crystal	symmetry	case	measured	functional	electron work function [eV]
Ta12Cr	R-3m	(10-11) surface, 13.8 Å film	-	PBEsol	4.2
MgHfSn2(10-10) surface	R-3m	8.6 Å film	-	AM05	3.5
4H-Ag	P63/mmc	(10-11) surface, 4.2 Å film	Ag (Fm-3m): work function = 4.52 eV	MS-PBEl	4.4
TaRhNiCu	I-4m2	(100) surface, 7.6 Å film	-	HSE12s	4.5
ScAl2	P63/mmc	(10-10) surface, 4.6 Å film	-	r2SCAN+rVV10	3.7
ZrPd2Cu	-	(100)-oriented slab, about 8 Å thick ({110} on the underlying tetragonal axes), with Au for the outermost Cu	-	HSE06	4.2
TiCoNi4Al4	Cm	(010) surface, 8.1 Å film	-	vdW-DF2	4.5
Ag4Zn5Al(110) surface	P4/mmm	5.9 Å film	-	PBEsol	4.4
Ag2Al(100) surface	P4/nmm	8.6 Å film	-	r2SCAN	4.1
Ag3Al	R-3m	(11-20) surface, 7.2 Å film	-	SG4	4.2
Au6Ag2Zn3(100) surface	C2/m	13.9 Å film	-	r2SCAN+SOC	4.7
Ge5Si3C2	Imm2	(010) surface, 5.4 Å film	-	r2SCAN+SOC	4.7